Calculated properties

| Compound | Space group | Case | Functional | Remark | Result |
|---|---|---|---|---|---|
| cubic Y2O3 | - | missing Y atom, site 8a at 0 0 0, in the growth that favours it most | r2SCAN with HSE06 band edges | - | energy of defect formation with the Fermi level at the gap centre 2.67 eV |
| Ta2CTe2 | P-3m1, #164 | - | r2SCAN+rVV10 | - | E_f -0.56 eV per atom |
| cubic Sc2O3 | Ia-3, #206 | W at an interstitial site | DD-RSH-CAM | further charges may be stable | transition level ε(6+/5+) measured from the VBM 1.99 eV; transition level ε(6+/5+) measured down from the CBM 5.29 eV; transition level ε(5+/4+) measured from the VBM 2.31 eV; transition level ε(5+/4+) measured down from the CBM 4.97 eV; transition level ε(4+/3+) measured from the VBM 2.84 eV; transition level ε(4+/3+) measured down from the CBM 4.45 eV |
| BaLa2O4 | Pnma | Ba on La's site, site 4c at 0.08 0.25 0.39 | r2SCAN with HSE06 band edges | - | ZPL (e⁻ capture at q = 0) 3.72 eV; Franck–Condon shift for electron capture at charge 0 0.86 eV; mean phonon energy of the q → q − 1 electron-capture transition with q = 0 41 meV; lower bound to the Huang-Rhys S factor for electron capture at a centre in charge state 0 21.1; classical barrier for nonradiative electron capture in the 0 charge state 2.39 eV; luminescence band maximum for radiative capture of an electron by the defect with charge 0 2.87 eV |
| monoclinic HfO2 | - | defect pair of a substitutional Lu impurity at the Hf site and F at an interstitial site | r2SCAN | Lu_Hf–F_i can rearrange into a lower defect; F_i can rearrange into a lower defect | pairing energy (Lu_{Hf}^{-} + F_{i}^{-} ⇌ (Lu_{Hf}–F_{i})^{2-}, positive if bound) 0.12 eV |
| GaPO4 | C2221 | (001) surface, ending in half a plane of Ga over O, from the bulk band edges | r2SCAN | - | electron affinity 3.45 eV |
| ε-Cu3Sn | Pmmn | dilute Nb solute | r2SCAN | it replaces Cu; with a chemical potential of 0.0 eV for the replaced atom | solution energy referenced to the solute's elemental chemical potential 0.91 eV |
| La3BeAlS7 | P63 | - | r2SCAN with HSE06 band edges | - | Fermi-level limit for hole doping measured upward from the top of the valence band 1.48 eV; E_C − E_F at the n-type dopability limit 0.87 eV |
| beta-Si3N4 | - | substitutional Au impurity at the Si site, in the growth that favours it most | r2SCAN with HSE06 band edges | - | energy of defect formation with the Fermi level at the gap centre 7.50 eV |
| LaY(AsO4)2 (112) | I-4, #82 | terminated by O over O, from the bulk band edges | r2SCAN | - | electron affinity 2.90 eV |
| YGaS3 | Ama2 | Si on Ga's site, in the growth that favours it most | r2SCAN+rVV10 with HSE06 band edges | further charges may be stable | energy of defect formation with the Fermi level at the gap centre 0.01 eV |
| hexagonal CdTe | - | - | r2SCAN+rVV10 | - | nearest-neighbour bond length d(Cd–Te) 2.82 Å |